Calculated properties

calcium scandium gallium telluride Ca2Sc3GaTe8 (Pm), constrained to the Ca2Al3GaTe8 lattice | DFT (PBEsol) (remark: doubtful) | average high-frequency dielectric constant 10.89 | n_∞ (orientational average) 3.300
CsRb3N6I2 (P4) | r2SCAN meta-GGA | average high-frequency dielectric constant 2.758 | n_∞ (orientational average) 1.661 | birefringence (n_e − n_o) -0.113
thallium silver selenide TlAgSe (P4/nmm) | DFT (PBEsol) (remark: doubtful) | average high-frequency dielectric constant 18.54 | n_∞ (orientational average) 4.305
BAl3P3Sb (Amm2) | SOGGA (remark: doubtful) | average high-frequency dielectric constant 10.42 | n_∞ (orientational average) 3.228
BaSr4N2Se2 (C2/m), on the lattice of BaSr4N2S2 | r2SCAN+D3(BJ) (remark: doubtful) | average high-frequency dielectric constant 5.664 | n_∞ (orientational average) 2.380
Cd2Be3S3Se2 (R3m) | DFT (PBEsol) (remark: doubtful) | average high-frequency dielectric constant 6.602 | n_∞ (orientational average) 2.569
BaSrMg3O5 (Imm2) | DFT (PBEsol) | average high-frequency dielectric constant 3.974 | n_∞ (orientational average) 1.994
Ga2SiSe (I-42d) | DFT (PBEsol) (remark: doubtful) | average high-frequency dielectric constant 13.24 | n_∞ (orientational average) 3.639